bare Cu(111), ordered monolayer of the phosphonic acid C2H7O3P (R-PO(OH)2 → RPO3H* + ½ H2, R = ethyl), 3.64 molecules per nm², 1 per cell
functional: r2SCAN+rVV10 on rev-vdW-DF2 geometries
remark: not checked against measurements
reaction energy per molecule (from the uncoated surface and the gas, negative if favourable): -1.72 eV
work function of the uncoated surface: 4.95 eV

hydroxylated α-Al2O3(0001) surface with 15.3 bridging OH groups per nm², ordered monolayer of the silanetriol C12H12O3Si (O-H* + R-Si(OH)3 → O-Si(OH)2R* + H2O, R = biphenyl-4-yl), packing density 5.11 molecules/nm², 2 per supercell
functional: optB88-vdW on rev-vdW-DF2 geometries
remark: not checked against measurements; the silanes aren't cross-linked
reaction energy per molecule (from the uncoated surface and the gas, negative if favourable): -0.09 eV

(111) face of bare gold, ordered monolayer of the alkyne C20H38 (R-C≡CH → RCC* + ½ H2, R = octadecyl), packing density 4.58 molecules/nm², 1 per supercell
functional: rev-vdW-DF2
remark: not checked against measurements; without the herringbone reconstruction
reaction energy per molecule (from the uncoated surface and the gas, negative if favourable): -1.29 eV
reaction energy per area (from the uncoated surface and the gas, negative if favourable): -5.9 eV/nm²
work function of the uncoated surface: 5.44 eV

(0001) face of bare cobalt, ordered monolayer of the phosphonic acid C11H23O3P (R-PO(OH)2 → RPO3H* + ½ H2, R = undec-10-enyl), packing density 3.17 molecules/nm², 1 per supercell
functional: rev-vdW-DF2
remark: not checked against measurements
reaction energy per molecule (from the uncoated surface and the gas, negative if favourable): -2.47 eV
reaction energy per area (from the uncoated surface and the gas, negative if favourable): -7.8 eV/nm²
work function of the uncoated surface: 5.22 eV

pristine (101) face of TiO2 in the anatase structure, ordered monolayer of the amine C12H27N (R-NH2 → RNH2*, R = dodecyl), packing density 2.58 molecules/nm², 1 per supercell
functional: rev-vdW-DF2
remark: not checked against measurements
reaction energy per molecule (from the uncoated surface and the gas, negative if favourable): -2.14 eV
reaction energy per area (from the uncoated surface and the gas, negative if favourable): -5.5 eV/nm²

(110) face of bare molybdenum, ordered monolayer of the alkyne C14H26 (R-C≡CH → RCC* + ½ H2, R = dodecyl), packing density 4.09 molecules/nm², 2 per supercell
functional: BEEF-vdW on rev-vdW-DF2 geometries
remark: not checked against measurements
reaction energy per molecule (from the uncoated surface and the gas, negative if favourable): -3.72 eV
work function of the uncoated surface: 4.80 eV

bare Ag(111), ordered monolayer of the thiol C6H5F9S (R-SH → RS* + ½ H2, R = 1H,1H,2H,2H-perfluorohexyl), 3.47 molecules per nm², 1 per cell
functional: r2SCAN+rVV10 on rev-vdW-DF2 geometries
remark: not checked against measurements; without the metal adatoms that real thiolates bind
reaction energy per molecule (from the uncoated surface and the gas, negative if favourable): -1.38 eV

α-cristobalite SiO2(101) (4.9 single silanols/nm²), ordered monolayer of the silanetriol C11H24O3Si (O-H* + R-Si(OH)3 → O-Si(OH)2R* + H2O, R = undec-10-enyl), packing density 4.9 molecules/nm², 2 per supercell
functional: BEEF-vdW on rev-vdW-DF2 geometries
remark: not checked against measurements; the silanes aren't cross-linked
reaction energy per molecule (from the uncoated surface and the gas, negative if favourable): -1.19 eV

adsorbate-free monoclinic HfO2(-111) surface, ordered monolayer of the alcohol C18H38O (R-OH → RO* + H*, R = octadecyl, H* on a surface anion), packing density 2.29 molecules/nm², 1 per supercell
functional: BEEF-vdW on rev-vdW-DF2 geometries
remark: not checked against measurements
reaction energy per molecule (from the uncoated surface and the gas, negative if favourable): -2.42 eV

clean (100) facet of TiN, ordered monolayer of the sulfonic acid C12H26O3S (R-SO3H → RSO3* + ½ H2, R = dodecyl), packing density 3.74 molecules/nm², 1 per supercell
functional: optB88-vdW on rev-vdW-DF2 geometries
remark: not checked against measurements
reaction energy per molecule (from the uncoated surface and the gas, negative if favourable): -4.10 eV

(0001) face of bare ruthenium, ordered monolayer of the phosphonic acid C6H7O3P (R-PO(OH)2 → RPO3* + H2, R = phenyl), packing density 3.97 molecules/nm², 2 per supercell
functional: r2SCAN+rVV10 on rev-vdW-DF2 geometries
remark: not checked against measurements
reaction energy per molecule (from the uncoated surface and the gas, negative if favourable): -2.56 eV
work function of the uncoated surface: 5.17 eV

4H-SiC(0001), with one OH on each top Si atom, ordered monolayer of the silanetriol C18H40O3Si (O-H* + R-Si(OH)3 → O-Si(OH)2R* + H2O, R = octadecyl), 4.88 molecules per nm², 2 per cell
functional: BEEF-vdW on rev-vdW-DF2 geometries
remark: not checked against measurements; on the hexagonally stacked one of this polytype's two terraces; the silanes aren't cross-linked
reaction energy per molecule (from the uncoated surface and the gas, negative if favourable): -0.34 eV

adsorbate-free monoclinic WO3(001) surface, ordered monolayer of the thiol C11H22S (R-SH → RS* + H*, R = undec-10-enyl, H* on a surface anion), packing density 1.84 molecules/nm², 1 per supercell
functional: BEEF-vdW on rev-vdW-DF2 geometries
remark: not checked against measurements; protons moved, so the layer isn't quite the equation's product
reaction energy per molecule (from the uncoated surface and the gas, negative if favourable): -1.21 eV

(110) face of bare tungsten, ordered monolayer of the carboxylic acid C11H5F17O2 (R-COOH → RCOO* + ½ H2, R = 1H,1H,2H,2H-perfluorodecyl), packing density 2.83 molecules/nm², 1 per supercell
functional: optB88-vdW on rev-vdW-DF2 geometries
remark: not checked against measurements
reaction energy per molecule (from the uncoated surface and the gas, negative if favourable): -3.32 eV

clean (111) facet of Cu2O, ordered monolayer of the thiol C12H26S (R-SH → RS* + H*, R = dodecyl, H* on a surface anion), packing density 4.84 molecules/nm², 3 per supercell
functional: optB88-vdW on rev-vdW-DF2 geometries
remark: not checked against measurements; a non-stoichiometric surface may be more stable; the molecules pull a cation off the surface, and may etch it
reaction energy per molecule (from the uncoated surface and the gas, negative if favourable): -3.01 eV

bare wurtzite ZnO(10-10), ordered monolayer of the thiol C4H10S (R-SH → RS* + H*, R = butyl, H* on a surface anion), 4.47 molecules per nm², 3 per cell
functional: rev-vdW-DF2
remark: not checked against measurements
reaction energy per molecule (from the uncoated surface and the gas, negative if favourable): -2.01 eV
reaction energy per area (from the uncoated surface and the gas, negative if favourable): -9.0 eV/nm²